Calculated properties

Calculations on tetragonal TaTi (P4/nmm, No. 129) (superlattice period 4 + 4) with WC yield a DOS within ~0.4 eV of E$_F$ of 1.750 states/eV per atom. With mBEEF, we obtain for ZrTiMn2Co2 (Imm2) (1 + 1 superlattice) (remark: doubtful) a DOS within ~0.4 eV of E$_F$ of 0.874 states/eV per atom, a near-E$_F$ spin polarization of -6.50 % and a maximum local spin moment of 2.328 μ_B. With GAM, we obtain for orthorhombic FeCo$_4$Pt (Amm2, No. 38) a DOS within ~0.4 eV of E$_F$ of 1.031 states/eV per atom, a near-E$_F$ spin polarization of -73.52 % and a maximum local spin moment of 2.873 μ_B. With r²SCAN+D3(BJ), we obtain for orthorhombic W$_2$HfVS$_8$ (Pmm2, No. 25) (superlattice period 1 + 1) (remark: doubtful: the average over energy may be far from the value at the Fermi level itself, and can even change the other way) a DOS within ~0.4 eV of E$_F$ of 0.454 states/eV per atom. With r2SCAN, we obtain for tetragonal HfZrNi$_2$Ge$_4$ (P4mm, No. 99) a DOS within ~0.4 eV of E$_F$ of 0.601 states/eV per atom. Calculations on tetragonal Nb$_2$Ru$_4$TiAl (P4/mmm, No. 123) (superlattice period 1 + 1) with TASK (remark: doubtful: the average over energy may be far from the value at the Fermi level itself, and can even change the other way) yield a DOS within ~0.4 eV of E$_F$ of 0.631 states/eV per atom. With EV93, we obtain for trigonal ordered RuSi$_{0.5}$Ge$_{0.5}$ (P-3m1, No. 164) (superlattice period 3 + 3) a DOS within ~0.4 eV of E$_F$ of 0.231 states/eV per atom. Calculations on tetragonal CaAg$_2$Ge$_2$ (I4/mmm, No. 139) with MGGAC yield a DOS within ~0.4 eV of E$_F$ of 0.292 states/eV per atom. With r2SCAN, we obtain for Y2AuMg (Fm-3m) a DOS within ~0.4 eV of E$_F$ of 0.723 states/eV per atom. Calculations on tetragonal NbMo$_3$ (P4/mmm, No. 123) with rSCAN yield a DOS within ~0.4 eV of E$_F$ of 0.505 states/eV per atom. With PBEsol+SOC, we obtain for tetragonal Co$_2$AgAl (P4/mmm, No. 123) a DOS within ~0.4 eV of E$_F$ of 1.148 states/eV per atom, a maximum local spin moment of 1.076 μ_B and a maximum on-site orbital magnetic moment (absolute value) of 0.084 μ_B. Calculations on orthorhombic Pt$_2$Pd$_2$Ni$_2$AlGa (Pmmm, No. 47) (superlattice period 1 + 1) with HSE06 yield a DOS within ~0.4 eV of E$_F$ of 0.203 states/eV per atom, a near-E$_F$ spin polarization of -16.70 % and a maximum local spin moment of 0.929 μ_B. With r2SCAN, we obtain for tetragonal Rh$_6$IrPt (P4/nmm, No. 129) (superlattice period 2 + 2) a DOS within ~0.4 eV of E$_F$ of 1.358 states/eV per atom. Calculations on MoSi2-type Au$_2$Al with r2SCAN yield a DOS within ~0.4 eV of E$_F$ of 0.225 states/eV per atom, a G$_{VRH}$ of 29.91 GPa, a Hill-averaged Young's modulus of 84.09 GPa, a C$_{11}$ of 160.7 GPa, a C$_{12}$ of 134.7 GPa and a C$_{13}$ of 137.9 GPa. With r2SCAN, we obtain for tetragonal Zr$_4$MnFe$_3$ (P4/mmm, No. 123) a DOS within ~0.4 eV of E$_F$ of 0.588 states/eV per atom. Calculations on tetragonal ZrTiGe (P4/nmm, No. 129) with rSCAN yield a DOS within ~0.4 eV of E$_F$ of 0.784 states/eV per atom.